When I4/mcm Fe2B(101) on I-42d CuPN2(110) is calculated with r²SCAN+rVV10 (remark: this method failed a lab check: work of separation), the work of separation is 2.74 J m⁻². We ran r2SCAN on Cr3Hf on amorphous ZrO2 (remark: a learned potential made the glass) and found that its work function Φ of the detached electrode is 3.66 eV and its unrelaxed work of adhesion is 3.60 J m⁻². When a film of V2C(010) on GeSe(100) is calculated with r²SCAN+rVV10 (remark: this method failed a lab check: work of separation), the work of separation is 2.30 J m⁻². We ran r²SCAN+rVV10 with HSE06 band edges on CuSe2(010)/RbAgO(101) (remark: this method failed a lab check: a barrier's change between two metals on one substrate) and found that its electron Schottky barrier is 2.05 eV and its hole Schottky barrier is 0.829 eV.